Crystal & Space group & Case & lab value & Method & Remark & Result \\
\hline
Mg5Sc3 & No. 139 & neutral Mg-on-Sc antisite defect (8-fold site), 32-atom simulation cell, Mg-rich chemical potentials & - & PET-OMAD-S (machine-learned potential) & - & formation energy 0.18 eV \\
SrPdIn4 & P21/m & Ca substituting for Sr, 1 in 4 & - & PET-OMat-S (machine-learned potential) & - & substitution energy 0.17 eV \\
BaPtGa3 & No. 107 & - & - & DFT-r2SCAN & - & formation energy -0.71 eV atom⁻¹ \\
BaY2O4 & Cmcm & La substituting for Ba, 1 in 4 & - & vdW-DF3-opt1 & - & substitution energy -0.29 eV \\
HfN & P63/mmc & (10-10) surface, 8.1 Å film & HfN (Fm-3m): work function = 3.7 eV & DFT-r2SCAN & - & work function 3.94 eV \\
hcp Fe & No. 194 & substitutional Mo dopant, 1-in-36 replacement & - & DFT-r2SCAN & doubtful & lattice constant a 2.532 angstrom; lattice parameter c 4.404 angstrom; change in cell volume per atom 24.02 % \\
Rb2CdF2Cl2 & - & (100) thin film, about 9 Å thick, orientation given in the ordered crystal's axes, with mercury in place of the outermost cadmium & - & DFT-r2SCAN & - & valence band maximum below the vacuum level 5.69 eV \\
ScNb2Si2 & P4/mbm & (100) surface, 10.3 Å film & - & DFT-r2SCAN & - & work function 3.83 eV \\
Ti5ZnAl2 & No. 12 & Cd-on-Al substitution, 1-in-8 replacement & - & DFT-r2SCAN & - & substitution energy 1.12 eV \\
Hf2S3 & - & (010) film, about 11 Å thick & - & DFT-PBEsol & - & DOS within ~0.2 eV of EF 0.417 states/eV per atom \\
LaMnO3 & No. 167 & - & LaMnO3 (orthorhombic, Pnma): ordered moment = 3.7 μB (for Mn, 4.2 K) & HISS & - & largest local spin magnetic moment μ_spin 3.738 Bohr magnetons \\
ordered CdSe0.75Te0.25 & No. 6 & neutral Se vacancy defect (site 3 of 3), 32-atom supercell & - & DFT-r2SCAN & - & average outward relaxation of the first-neighbor shell around the defect -0.140 angstrom; greatest distance moved by any host atom 0.935 angstrom \\